HSE06 on r2SCAN geometries run on amorphous InGaZnO4 of low density (5.53 g/cm³), O atom (neighbours Ga at 1.81 Å (which has 3 O), Zn at 1.96 Å (4 O), In at 2.07 Å (5 O); 2.7 Å from the defect) at an O vacancy (charge +1; the missing O was bonded to 2 In, 1 Ga and 1 Zn; nearest metals Zn at 1.7 Å, Ga at 1.9 Å, In at 2.3 Å, In at 2.7 Å and Zn at 3.8 Å) (remark: not checked against measurements; a learned potential made the glass; this form is never the stable one in HSE06) finished: A_iso(¹⁷O) = -28.0 MHz, ¹⁷O hyperfine principal value (smallest in magnitude) = -14.6 MHz, intermediate-magnitude ¹⁷O A-tensor principal component = -14.8 MHz, ¹⁷O hyperfine principal value (largest in magnitude) = -54.7 MHz
r2SCAN run on non-crystalline In–Ga–Zn oxide with [In]:[Ga]:[Zn] = 1:3:2, O atom (neighbours Ga at 1.83 Å (which has 3 O), Zn at 1.95 Å (4 O), In at 2.16 Å (5 O); 3.12 Å from the defect) at an O vacancy (charge +1; the missing O was bonded to 2 Ga and 1 Zn; nearest metals Ga at 1.9 Å, Zn at 2.0 Å, Ga at 2.2 Å, Ga at 3.7 Å and Zn at 3.9 Å) (remark: not checked against measurements; a learned potential made the glass; this form is never the stable one in HSE06) finished: A_iso(¹⁷O) = -32.0 MHz, ¹⁷O hyperfine principal value (smallest in magnitude) = -19.9 MHz, intermediate-magnitude ¹⁷O A-tensor principal component = -20.2 MHz, ¹⁷O hyperfine principal value (largest in magnitude) = -55.8 MHz